Calculated properties

formula & symmetry & case & functional & remark & result \\
\hline
SH⁺ + Sn(SH)₂ + 2e⁻ fragmentation channel of gas-phase Sn(SH)₃ under electron impact & - & - & r2SCAN-D4//ωB97X-D3(BJ) & not checked against measurements & thermochemical threshold energy at 0 K 11.72 eV \\
the gas-phase reaction AlCl2(NMe2) → AlCl2 + NMe2 & - & - & r2SCAN-D4//PBE0-D3(BJ) & not checked against measurements & bond dissociation enthalpy at 298 K 359.4 kJ/mol \\
Cl-transfer step from adsorbed SiH₃Cl to the Mo(111) surface, SiH₃Cl* → SiH₃* + Cl* & - & - & harmonic transition-state theory on rev-vdW-DF2 & this method missed its lab check on barriers; it probably has a faster way to split & log10 of the forward rate constant in s⁻¹ (200 °C) 12.2; log10 of the forward rate constant in s⁻¹ (300 °C) 12.2; log10 of the forward rate constant in s⁻¹ (400 °C) 12.3; log10 of the backward rate constant in s⁻¹ (300 °C, per site at unit coverages) -5.2; log10 of the reaction probability per collision from the gas (300 °C) 0.0 \\
cubic Al & Fm3̄m & interstitial N-N pair, 108-site supercell, 2.55 Å apart, sharing 2 host neighbours, each N beside 4 Al & r²SCAN & not checked against measurements; the interaction reaches far, so further shells and periodic images may matter & binding energy (positive if they attract) -0.356 eV \\
a free-standing (001) film of 3 cation layers cut from polar orthorhombic (Pca21) HfO2 & - & polar axis c, with 2 H2O taken up on each face and 1 × (H⁺ taken off on the positive face and H⁺ added on the negative face) per 26 Å² cell & r2SCAN+rVV10 & not checked against measurements & mean bond length in cation layer 1 (counted from the polarization's positive face) 2.128 Å; mean bond length in cation layer 2 (counted from the polarization's positive face) 2.133 Å; mean bond length in cation layer 3 (counted from the polarization's positive face) 2.128 Å \\
underdense amorphous InGaZnO₄ of density 4.75 g/cm³ & - & Zn atom (neighbours O at 1.85, 1.88 and 1.89 Å; nearest metal Zn at 2.73 Å; 2.55 Å from the defect) at an O vacancy holding two H (charge +1; as H2; the missing O was bonded to 1 Ga and 2 Zn; nearest metals Ga at 1.8 Å, Zn at 2.6 Å, Zn at 2.8 Å, In at 3.1 Å and Ga at 3.7 Å) & LAK on r2SCAN geometries & not checked against measurements; a learned potential made the glass; the structure isn't a minimum in HSE06; the isotropic part lacks core polarization; this form is never the stable one in HSE06 & isotropic ⁶⁷Zn hyperfine coupling -7.2 MHz; principal ⁶⁷Zn hyperfine value (smallest in size) -4.4 MHz; principal ⁶⁷Zn hyperfine value (middle in size) -7.5 MHz; principal ⁶⁷Zn hyperfine value (largest in size) -9.9 MHz \\
reaction CH₂CH* + O* → C₂H₂* + OH* on the Rh(111) surface & - & - & harmonic transition-state theory on RPBE//rev-vdW-DF2 & a lower path, on which other bonds change too, may exist & log10 of the forward rate constant in s⁻¹ (200 °C, per site at unit coverages) 1.1; log10 of the forward rate constant in s⁻¹ (300 °C, per site at unit coverages) 3.2; log10 of the forward rate constant in s⁻¹ (400 °C, per site at unit coverages) 4.7; log10 of the backward rate constant in s⁻¹ (300 °C, per site at unit coverages) 2.5 \\
clean TiN (100) facet & - & reaction Ru(EtCp)(dmpd) → Ru(EtCp)* + dmpd* (Ru(EtCp)(dmpd) = (2,4-dimethylpentadienyl)(ethylcyclopentadienyl)ruthenium) at a full inhibitor layer of ethanol (bound by EtOH → C2H5O* + ½ H2; 6.7 per nm²), less one molecule per cell,, 1.78 nm² cell, gas at 10 Pa & transition-state theory on rev-vdW-DF2//r2SCAN+rVV10 & not checked against measurements; from a constrained structure, not a true saddle; the final products' energy is unknown; with estimated vibrations & log10 of the net rate per site in s⁻¹, ignoring competing reactions (150 °C) -73.3; log10 of the net rate per site in s⁻¹, ignoring competing reactions (250 °C) -59.6; log10 of the net rate per site in s⁻¹, ignoring competing reactions (350 °C) -50.2 \\
H-covered 4H-SiC(0001̄) surface with steps one bilayer high & - & reaction H* + H* → H2(g) (recombinative desorption) at two neighbouring atoms of a step's edge (Si-H and Si-H), 2.62 nm² cell & r2SCAN+rVV10 & a structure isn't fully relaxed; its electronic state is in doubt & zero-point correction to the reaction energy (to the separated products) -0.21 eV \\
one F atom replacing one O atom in amorphous Ga-Zn oxide (Ga:Zn atomic ratio 2:1) & - & at an O site originally bonded to Zn at 1.93 Å, Ga at 1.93 Å, Ga at 1.95 Å, Zn at 2.08 Å & HSE06 (relaxed in HSE06) & a learned potential made the glass; not checked against measurements; one site in one model; may include the glass's own relaxation & transition level below conduction band (+1/-1) -0.13 eV \\
orthorhombic NbPdSi & Pnma & r2SCAN structure, axes b < a < c & r2SCAN with spin–orbit coupling & - & ballistic conductance per area (across the (001) plane) 0.407 ×10¹⁵ S/m²; ballistic conductance per area (across the (100) plane) 0.392 ×10¹⁵ S/m²; ballistic conductance per area (across the (010) plane) 0.375 ×10¹⁵ S/m²; ballistic conductance per area (across the (110) plane) 0.372 ×10¹⁵ S/m²; ballistic conductance per area (across the (101) plane) 0.409 ×10¹⁵ S/m²; ballistic conductance per area (across the (011) plane) 0.375 ×10¹⁵ S/m² \\
methylated a-SiO₂ representing SiOCH, with surface densities of 2.8 nm⁻² for Si-CH₃ and 1.4 nm⁻² for OH & - & reaction O-H* + Ta(NtBu)(NMe2)3 → O-Ta(NtBu)(NMe2)2* + HNMe2 (Ta(NtBu)(NMe2)3 = (tert-butylimido)tris(dimethylamido)tantalum), 1.45 nm² cell & rev-vdW-DF2//r2SCAN+rVV10 & not checked against measurements; one patch of a glass that a learned potential made; the slab may have a lower form & reaction energy (from the separated reactants to the adsorbed products) -1.93 eV; reaction energy (from the separated reactants to the separated products) -1.36 eV; desorption energy of the gaseous product 0.57 eV \\
freestanding ZrO₂ membrane with (001) faces and 6 cation layers, derived from the polar oIII polymorph (Pca2_1) & - & polar axis c, with 1 × (O replaced by 2 Cl) on each face per 27 Å² cell, faces named by its polarization as cut & r2SCAN+rVV10 & not checked against measurements; the film left that phase as it relaxed, and what it became depends on the search & mean bond length of Cl bound to 2 cations (at the polarization's positive face) 2.61 Å; mean Bader charge of Cl bound to 2 cations (at the polarization's positive face) -0.64 e; mean bond length of O bound to 2 cations (at the polarization's positive face) 1.91 Å; mean Bader charge of O bound to 2 cations (at the polarization's positive face) -1.14 e; mean bond length of O bound to 4 cations (at the polarization's positive face) 2.19 Å; mean Bader charge of O bound to 4 cations (at the polarization's positive face) -1.36 e \\
zincblende BN & - & Si at an interstitial site, with the pure elements as reservoirs & HSE06 & a lower state may be missing; not checked against measurements & formation energy with Fermi level at valence band top (charge +4) 5.77 eV \\
CH₃N(C)CH₂CH on Al/Co-terminated CoAl(110) & - & - & rev-vdW-DF2 & this method missed its lab check; the program warned about an electronic state & formation energy (against CH4(g), NH3(g) and H2(g)) 3.75 eV \\
aqueous conversion of [MoCl(OH)4(H2O)]⁻ (distorted octahedral, triplet) to [MoCl(OH)4]⁻ (trigonal bipyramidal, triplet) & - & balanced by liquid water & PBE0-D3(BJ)/SMD//B3LYP-D4 with no outer waters & not checked against measurements & standard Gibbs energy change at 25 °C -17.4 kJ/mol \\
the reaction CH2* → CH* + H* on Si-terminated tetragonal MoSi2(112) & - & - & rev-vdW-DF2 & this method missed its lab check & activation barrier from the adsorbed reactant 0.72 eV \\
bixbyite In₂O₃ & - & Pd-on-In substitution, in its lowest form at each charge & r²SCAN & one charge would lose its carrier to a band; not checked against measurements & transition level above valence band (+1/0) 1.76 eV; pressure coefficient of the transition level's height above the valence band (+1/0) 16 meV/GPa; pressure coefficient of the transition level's depth below the conduction band (+1/0) 17 meV/GPa \\
clean Sc₂O₃(111), bixbyite (D5_3) structure & - & reaction Sc(HCOO)* + HCOOH(g) → Sc(HCOO)2* + H* (on O) at a top Sc atom (originally bonded to 5 O), 1.67 nm² cell & ωB97M-V//r2SCAN+rVV10 & not checked against measurements; a state may be metastable & reaction energy of the ligand's uptake -1.51 eV \\
Ni at the Σ3 (112)[1-10] symmetric tilt grain boundary in fcc Cu & - & substituting for Cu, 1.6 solute atoms per nm² & r²SCAN & the solute's site lies off the boundary plane & shortest Ni-Cu distance 2.40 Å; Bader charge of the Ni solute -0.11 e; expansion normal to the boundary, relative to the clean one -0.01 Å \\
BH₃ adsorbed on F-precovered Ru(0001) with 11.8 F atoms per nm² & - & 1.02 nm² cell & RPBE//rev-vdW-DF2 & the same calculation in rev-vdW-DF2 missed its lab check on clean surfaces & adsorption energy (negative if bound) -0.51 eV; change in adsorption energy from the clean surface (positive if weaker) 1.86 eV \\
CoSi2 & Fm-3m & interstitial Cu & optB86b-vdW on r2SCAN geometries & not checked against measurements; a lower, disordered structure isn't counted; it pushes an atom of Co off its site & solution energy (against bulk Cu) 0.77 eV \\
amorphous gallium zinc oxide with an atomic Ga:Zn ratio of 5:1 & - & O atom (bonded to 3 Ga; 3.75 Å from the defect) at interstitial H (charge +1; as a hydroxyl; nearest metals Ga at 2.3 Å, Ga at 2.4 Å, Zn at 2.4 Å, Ga at 2.7 Å and Ga at 2.8 Å) & HSE06 on r2SCAN geometries & such values missed their lab check; a learned potential made the glass & quadrupole coupling C_Q of ¹⁷O 5.89 MHz \\
tetragonal perovskite BaTiO₃ & - & N-on-O substitution, on the 2c site with 2 Ti neighbours at a mean 1.99 Å & r2SCAN with HSE06 band edges & the perfect host is probably unstable at 0 K; such peaks were too low in GaN; this method missed its lab check on levels & emission peak if radiative (electron capture at charge 0) 0.79 eV \\